Simulation summary

optB88-vdW predicts that monoclinic Ge$_{4}$I$_{5}$Br$_{3}$ [Cm, monoclinic] (remark: doubtful: it includes the strain energy of another functional's geometry) has a formation energy referenced to the P$\bar{3}$m1 phases of GeI$_{2}$ and GeBr$_{2}$ of 6.859 meV atom⁻¹.
optB88-vdW predicts that Ge2IBr3 [P-3m1] (remark: doubtful: it includes the strain energy of another functional's geometry) has a formation energy referenced to the P$\bar{3}$m1 phases of GeI$_{2}$ and GeBr$_{2}$ of 5.196 meV atom⁻¹.